[r²SCAN] monoclinic HfZrO₄ [Pm, No. 6]: ion-clamped dielectric constant (r²SCAN) = 4.86
[r²SCAN] rhombohedral GeO [R3m, No. 160]: ion-clamped dielectric constant (r²SCAN) = 6.22
[r²SCAN] hexagonal LiGeCl₃ [P6₃, No. 173]: ion-clamped dielectric constant (r²SCAN) = 3.78
[r²SCAN] spinel Y₂MgSe₄: ion-clamped dielectric constant (r²SCAN) = 5.60
[r²SCAN] P2O5 [I213]: ion-clamped dielectric constant (r²SCAN) = 2.02
[r²SCAN] orthorhombic Rb₂Te₂ [Pbam, No. 55]: ion-clamped dielectric constant (r²SCAN) = 5.57
[r²SCAN] cubic CsI [Fm-3m, No. 225]: ion-clamped dielectric constant (r²SCAN) = 2.69 [lab value: CsI (Pm-3m): electronic permittivity 3 (table mostly at 300 K)]
[r²SCAN] SiPN3 [Cc]: ion-clamped dielectric constant (r²SCAN) = 3.92
[r²SCAN] hexagonal GaAlP₂ [P6₃mc, No. 186]: ion-clamped dielectric constant (r²SCAN) = 8.39
[r²SCAN] LiBaPO4 [I-4]: ion-clamped dielectric constant (r²SCAN) = 2.66
[r²SCAN] Na6BiH2Br [Fm-3m]: ion-clamped dielectric constant (r²SCAN) = 4.81
[r²SCAN] orthorhombic RbLiBeF₄ [Pna2₁, No. 33]: ion-clamped dielectric constant (r²SCAN) = 1.83
[r²SCAN] tetragonal NaBiBe₄N₄ [I422, No. 97]: ion-clamped dielectric constant (r²SCAN) = 9.51
[r²SCAN] triclinic Te₃SeO₈ [P-1, No. 2]: ion-clamped dielectric constant (r²SCAN) = 4.68
[r²SCAN] trigonal LaThO₂N [P3m1, No. 156]: ion-clamped dielectric constant (r²SCAN) = 5.62
[r²SCAN] Sr2CaF6 [Immm]: ion-clamped dielectric constant (r²SCAN) = 2.17
[r²SCAN] tetragonal KAgF₂ [I4₁/amd, No. 141]: ion-clamped dielectric constant (r²SCAN) = 2.65
[r²SCAN] TlBSe3 [Cc]: ion-clamped dielectric constant (r²SCAN) = 7.21
[r²SCAN] Ca(N3)2 [I422]: ion-clamped dielectric constant (r²SCAN) = 3.06
[r²SCAN] tetragonal Li₂ZnI₄ [I-4, No. 82]: ion-clamped dielectric constant (r²SCAN) = 3.45
[r²SCAN] orthorhombic Rb₂InAlH₄ [Pmma, No. 51]: ion-clamped dielectric constant (r²SCAN) = 5.14
[r²SCAN] cubic SrZrO3 [Pm-3m]: ion-clamped dielectric constant (r²SCAN) = 4.20
[r²SCAN] Li2Sn3O7 [C2/m]: ion-clamped dielectric constant (r²SCAN) = 3.54
[r²SCAN] rhombohedral Cs₃Au₃As₂ [R-3m, No. 166]: ion-clamped dielectric constant (r²SCAN) = 6.83